First-principles data

With PBE0-D3(BJ)//ωB97X-D3(BJ), we obtain for dissociative electron ionisation of an isolated InCl₂ molecule giving neutral InCl, Cl⁺ and 2 outgoing electrons (remark: not checked against measurements) a thermochemical threshold energy at 0 K of 14.90 eV. Calculations on the reaction O-[C4H12NSi]* + MoO2Cl2 → O-MoOCl2(O[C4H12NSi])* at a full inhibitor layer of bis(dimethylamino)dimethylsilane (bound by SiMe2(NMe2)2 + H* → SiC4H12N* + C2H7N; 1.8 per nm²), less one molecule per cell, on non-crystalline Al₂O₃ with 7.2 surface OH groups per square nanometer (1.11 nm² supercell) with r2SCAN+rVV10 (remark: not checked against measurements; one patch of a glass that a learned potential made; other bonds change too; the slab has a lower form) yield a reaction energy (from the separated reactants to the adsorbed products) of -1.08 eV. With HSE06-D3(BJ)//r2SCAN+rVV10, we obtain for the reaction ZrH* + F* + H2(g) → ZrH2* + HF(g) at a top Zr atom (originally bonded to 6 F) on (100)-oriented β-ZrF₄ surface (1.54 nm² surface cell) (remark: not checked against measurements) a reaction energy of the ligand's uptake of 1.97 eV. With r2SCAN+rVV10, we obtain for a 3-atom Ni cluster on α-cristobalite SiO2(101) with 4.9 single silanols per nm² (lowest flat-lying form) (remark: the flat form isn't level) a shortest Ni-Ni distance within the cluster of 2.15 Å, a shortest distance to a surface O atom of 1.92 Å, a net Bader charge on the cluster of 0.13 e, a net Hirshfeld spin moment on the cluster of 2.0 μB and an adhesion energy against the free cluster frozen in this shape (positive if bound) of 1.93 eV. Calculations on free-standing GaS monolayer with an S adatom with DFT-HSE06 (remark: a charge is only barely stable) yield a most stable charge with Fermi level in mid gap of 0.00 e, a highest stable charge of 1 e and a lowest stable charge of -1 e. Calculations on Hf(NEt2)4 adsorbed on bare Mo(110) (coverage 0.65 per nm², intact) with rev-vdW-DF2 yield a shortest bond from adsorbate N to surface Mo of 2.32 Å. Calculations on Si interstitial migration in Ti₂AlN (space group P6₃/mmc) with optB86b-vdW on r2SCAN geometries (remark: not checked against measurements) yield a migration barrier (within the (001) plane) of 0.35 eV, a upper bound on the migration barrier (in all three dimensions) of 6.81 eV and a solution energy at the highest saddle (against bulk Si) of 1.73 eV. With PBE0-D3(BJ), we obtain for the gas-phase reaction Sc(OEt)3 → Sc(OH)(OEt)2 + C2H4 a magnitude of the transition state's imaginary frequency of 1759 cm-1, a C-H distance in the transition state (breaking bond) of 1.522 Å, a O-C distance in the transition state (breaking bond) of 1.725 Å and a O-H distance in the transition state (forming bond) of 1.163 Å. With ωB97X-D3(BJ), we obtain for gaseous MnCl(CO)3⁻ (doublet, anion of: tricarbonylchloromanganese) a zero-point energy of 0.693 eV, a lowest harmonic wavenumber of 56 cm-1 and a highest harmonic wavenumber of 2053 cm-1. Calculations on Si–O bond cleavage in Si(OH)F₂-OSiH₃ (a cluster model of SiO₂) by H₂SO₄ in aqueous solution (with 3 extra water molecules treated explicitly, 1 mol L⁻¹ preassembled etchant, via an associative pathway) with ωB97M-V/SMD//B3LYP-D4 (remark: this method missed its lab check) yield a Gibbs energy of the reactant complex relative to the separated reactants (25 °C) of 17.9 kJ/mol, a Gibbs energy of the first transition state relative to the separated reactants (Si-O forms, 25 °C) of 37.0 kJ/mol, a Gibbs energy of the first intermediate relative to the separated reactants (adduct, 25 °C) of 34.8 kJ/mol, a Gibbs energy of the second intermediate relative to the separated reactants (adduct, 25 °C) of 65.1 kJ/mol, a Gibbs energy of the third transition state relative to the separated reactants (Si-O breaks, 25 °C) of 69.5 kJ/mol and a Gibbs energy of the product complex relative to the separated reactants (25 °C) of 45.3 kJ/mol. With TASK on r2SCAN geometries, we obtain for InGaZnO₄ in the R3m structure with 11.1% Zr occupancy of the In positions (dopant density 1.4×10²¹ cm⁻³) (gallium and zinc occupying different crystal layers, neutral dopant superlattice, r2SCAN cell parameters of the undoped host, SOC excluded) (remark: the same calculation in HSE06 missed its lab check) a computed change in the band gap (undoped host with as many electrons in jellium) of -0.034 eV, a rise of the absorption edge (undoped host with as many electrons in jellium) of 1.243 eV, an optical effective mass (undoped host with as many electrons in jellium) of 0.473 m_e and a unscreened plasma energy (undoped host with as many electrons in jellium) of 1.99 eV. With DFT-r2SCAN, we obtain for a Zn atom (bonded to 5 O; to 4 O without the defect; 3.28 Å from the defect) at interstitial H (charge -1; as H on metal; nearest metals In at 1.9 Å, In at 2.0 Å, Zn at 3.3 Å, Zn at 3.3 Å and Ga at 3.3 Å) in amorphous InGaZnO4 (remark: such values missed their lab check; a learned potential made the glass; usually not the lowest form at this charge) a quadrupole coupling C_Q of ⁶⁷Zn of -19.1 MHz and a field-gradient asymmetry η of 0.77. Calculations on an O atom (bonded to 2 Ga and 1 Zn; 3.40 Å from the defect) at interstitial H (charge -1; as H on metal; nearest metals Zn at 1.8 Å, In at 1.9 Å, In at 2.8 Å, Zn at 3.1 Å and Ga at 3.3 Å) in amorphous In-Ga-Zn oxide (In:Ga:Zn = 3:1:2) with HSE06 on r2SCAN geometries (remark: such values missed their lab check; a learned potential made the glass; usually not the lowest form at this charge) yield a quadrupole coupling C_Q of ¹⁷O of 5.44 MHz. Calculations on the displacement of one H₂O from aqueous [Ga(H₂O)₆]³⁺ by HPO₄²⁻ to form [Ga(H₂PO₄)(OH)(H₂O)₄]⁺ (ligand, in any protonation state: phosphate) with r2SCAN-D4/SMD//B3LYP-D4 with no outer waters (remark: the same calculation in ωB97M-V/SMD missed its lab check; the method's mean absolute error on like measurements is 8.8 log units) yield a log10 of the binding constant at 25 °C of 25.2. With r2SCAN+rVV10, we obtain for a surface O atom (bonded to H and 2 Zr, and to Mo of the adsorbate; 0.1 Å above the adsorbate-free surface's top heavy atom) beside the adsorbed product of the step O-H* + MoO2Cl2 → O-MoO2Cl* + HCl on hydroxylated monoclinic ZrO2(001), with 7.5 bridging OH per nm² (coverage 0.93 per nm²) (remark: the product may have lower forms) a bond length O-H of 0.96 Å, a shortest bond length O-Zr of 2.21 Å, a longest bond length O-Zr of 2.39 Å and a bond length O-Mo (to the adsorbate) of 2.22 Å. Calculations on the etch step (*Si)SiF3 + *Ge-F → *Si + *Ge + SiF4(g) (SiF4 leaving, with a neighbour's F; once the site has reacted with 2 F2) on Si₀.₅Ge₀.₅(100)(2×1) with one F per dimer atom (initial bond lengths of one Si at the site: Si–F 1.56, 1.59 and 1.60 Å, Si–Si 2.34 Å, 1.22 nm² surface cell) with transition-state theory on HSE06-D3(BJ)//r2SCAN+rVV10 (remark: r2SCAN+rVV10 missed its lab check on barriers; one random arrangement of the alloy) yield a log10 of the rate constant of crossing the barrier in s⁻¹ (25 °C) of 0.2, a log10 of the rate constant of crossing the barrier in s⁻¹ (250 °C) of 5.7 and a log10 of the rate constant of crossing the barrier in s⁻¹ (600 °C) of 8.7.